HSE06 gives YScCd (I4mm) a lowest Γ-point phonon frequency excluding acoustic modes (imaginary reported as negative) of 113.7 cm⁻¹. PBEsol predicts that V2MoO8 (Cmm2) (-1% biaxial strain in the (001) plane) has a lowest Γ-point phonon frequency excluding acoustic modes (imaginary reported as negative) of -112.4 cm⁻¹, a mean clamped-ion dielectric constant of 6.143 and a directionally averaged long-wavelength refractive index of 2.478. AM05 predicts that ZrRuFeSi (F-43m) has a lowest Γ-point phonon frequency excluding acoustic modes (imaginary reported as negative) of 240.3 cm⁻¹. PET-OMat-S (machine-learned potential) predicts that CaAuAgGe2 (I-4m2) (on the lattice of CaAuCuGe2) has a lowest Γ-point phonon frequency excluding acoustic modes (imaginary reported as negative) of 57.91 cm⁻¹.